Crystal & Symmetry & Case & Functional & Defect formation energy [eV] \\
\hline
C2 Hf1 Ti1 & P4/nmm & neutral C vacancy (next to 1 Hf and 5 Ti), 32-atom supercell, referenced to the pure elements & PET-MAD-S 1.6 (machine-learned potential) & 0.97 \\
Ga4N2PAs & Pm & neutral P vacancy, 32-atom cell, from the pure elements & PET-OMAD-S (machine-learned potential) & 0.40 \\